DyFe2Al (space group P-3m1) was studied in PBE, where its enthalpy of formation equals -0.22 eV atom⁻¹.